* W monomer on Mo(110) with a quarter of the first-layer atoms replaced by Ga: transition-state theory on r2SCAN+rVV10 (remark: not checked against measurements; the added element's arrangement is assumed; the prefactor is assumed, and may be tenfold off) single-path rate of place exchange between adatom and surface atom at 25 °C 6.4e-07 s⁻¹, single-path rate of place exchange between adatom and surface atom at 100 °C 0.0032 s⁻¹, single-path rate of place exchange between adatom and surface atom at 250 °C 51 s⁻¹, single-path rate of place exchange between adatom and surface atom at 400 °C 11000 s⁻¹
* In-Ga-Zn oxide (amorphous, 1:1:4 metal atomic ratio), Zn atom (bonded to 4 O; 3.47 Å from the defect) at an O vacancy with one H 4.2 Å away (charge -1; as H on metal; the missing O was bonded to 1 In and 3 Zn; the metals nearest to the vacant site are Ga at 1.5 Å, In at 1.8 Å, Zn at 2.5 Å, Zn at 2.6 Å and Zn at 3.3 Å): HSE06 on r2SCAN geometries (remark: such values missed their lab check; a learned potential made the glass; metals trap two of the electrons, and in HSE06 such forms are almost never as stable as charge +1; the sign means little, as η is near 1) ⁶⁷Zn quadrupole coupling constant (C_Q) 17.7 MHz
* α-cristobalite SiO2(101) with 4.9 single silanols per nm², band of the O-C stretch of CH3 bonded to O (the higher in wavenumber of 2 such; one mode per cell) at the reacting site after the step O-Hf(OMe)3* → O-HfH(OMe)2* + H2C=O (earlier: Hf(OMe)4 monomer binds at O-H and loses OMe as MeOH), 1.6 nm² cell: rev-vdW-DF2 (remark: such values missed their lab check in r2SCAN+rVV10; the product may have lower forms) harmonic frequency ω 1081 cm-1
* formation of IrH(CH₂CHCH₂)I(CO)₃ from Ir(CH₂CHCH₂)(CO)₃ and HI by gas-phase oxidative addition: ωB97X-D3(BJ) (remark: the path may end in a higher isomer of the product) Hirshfeld atomic charge q(Ir) in the product 0.09 e
* zinc-blende GaAs (F-43m), interstitial Ru, net spin 0 μB at charge +2 and 1 μB at charge +1: HSE06 hybrid DFT (remark: such values missed their lab check) E(q = +2, Req of q = +1) − E(q = +2, Req of q = +2) 0.20 eV, Huang–Rhys factor for lattice relaxation after the charge-state change +1 → +2, evaluated in charge state +2 14, effective harmonic phonon energy of the q = +2 potential energy curve in the +2/+1 configuration coordinate diagram 13 meV, E(q = +1, Req of q = +2) − E(q = +1, Req of q = +1) 0.18 eV, Huang–Rhys factor for lattice relaxation after the charge-state change +2 → +1, evaluated in charge state +1 14, effective harmonic phonon energy of the q = +1 potential energy curve in the +2/+1 configuration coordinate diagram 12 meV
* bare Co(0001), Si atom (in SiH2; bonded to 2 H, and to 3 Co of the surface) of the adsorbed product of the step SiH2Cl* → SiH2* + Cl* (earlier: SiH2Cl2 dissociates at its bond to Cl), coverage 1.19 per nm²: r2SCAN+rVV10 (remark: the product may have lower forms) d_min(Si–H) 1.49 angstrom, largest bond length d(Si–H) 1.67 angstrom, distance from Si to the nearest surface Co atom 2.24 angstrom, Si-Co bond length to surface (max) 2.25 angstrom, Δz above the uppermost heavy atom of the adsorbate-free surface 1.7 angstrom
* unfunctionalized (0001) face of hexagonal La₂O₃, Cl atom (in ClF; bonded to F, and to La of the surface) of reacted ClF3 (split into ClF (on La) and 2 × F (on La)), coverage 0.83 per nm²: HSE06 ΔSCF on r2SCAN+rVV10 geometries (remark: its lab check passed, but had no case like this; other products may be lower; a little less sure, as it converged slowly) Cl 2p3/2 BE (vs. E_vac of the adsorbate-free surface, one-point calibration to experiment) 205.96 eV
* Cr-doped rocksalt GaN with 16.7% of the cation sites substituted, stress-free, one quasi-random Ga40Cr8N48 cell: DFT-LDA (remark: not checked against measurements; an electronic state is unsure) lattice parameter a 4.172 angstrom
* normal spinel magnesium aluminum oxide, interstitial Ti atom, in the growth that favours it most, with chemical potentials relative to the elements of -0.44 eV for Ti: r2SCAN with HSE06 band edges (remark: a lower state may be missing; an unsure finite-size correction; not checked against measurements) charge-state +4 formation energy (EF at the VB maximum) -10.63 eV, charge-state +3 formation energy (EF at the VB maximum) -7.96 eV, formation energy ΔEf with the Fermi level at the center of the bandgap 2.81 eV
* surface step SiH₃Cl* → SiH₃* + Cl* on the Ni termination of δ-Ni₂Si(100) (cell axes b < a < c) covered beforehand with 2.9 CH₂CHCH₂ per nm², 1.05 nm² cell: rev-vdW-DF2 (remark: this method missed its lab check on clean surfaces' barriers; the barrier may be too high, as the path starts above the reactants' lowest state; the layer rearranges into a higher form than its reference, and a lower one may exist; the barrier may be too low, as DFT didn't follow the whole path) transition-state energy relative to the gas-phase reactant -0.21 eV, ΔΔE_TS (covered − clean, each vs. gas phase) 1.02 eV
* In-Ga-Zn oxide (amorphous, 3:2:1 metal atomic ratio), Ga atom (neighbours O at 1.85, 1.89, 1.97 and 2.18 Å; H at 1.67 Å; nearest metal In at 3.05 Å; 1.67 Å from the defect) at an O vacancy holding one H (charge +1; as H on metal; the missing O was bonded to 1 In, 1 Ga and 1 Zn; nearest metals Ga at 1.7 Å, In at 2.0 Å, Zn at 3.2 Å, Ga at 3.2 Å and In at 3.7 Å): r2SCAN meta-GGA (remark: such values missed their lab check; a learned potential made the glass; includes a lasting rearrangement of the glass) ⁷¹Ga C_Q 13.0 MHz, EFG asymmetry parameter η 0.76
* zinc-blende SiGe, substitutional Pd impurity at the Si site, an ordered alloy, charge +1, spin 1/2, about C3v symmetry, nucleus: Ge with 4 Si at 2.40 Å, 3.86 Å from the atom with the most spin, mean of 3 alike: HSE06 hybrid DFT (remark: sensitive to the k-mesh; the isotropic part lacks core polarization) isotropic component of the germanium-73 hyperfine tensor -8.28 MHz, anisotropic ⁷³Ge hyperfine coupling constant b (A∥ = a + 2b) -1.94 MHz